First-principles data

amorphous zinc tungsten gallium oxide (Zn₀.₆₉W₀.₁₇Ga₀.₁₄O₁.₄₁)
functional: r²SCAN+rVV10
remark: a learned potential made the glass
ε∞: 3.91
total static dielectric constant: 12.7

a-HfZrON (31 at.% Hf, 3.1 at.% Zr, 61.3 at.% O and 4.6 at.% N)
functional: r²SCAN+rVV10
remark: a learned potential made the glass
ε∞: 4.65
total static dielectric constant: 22.8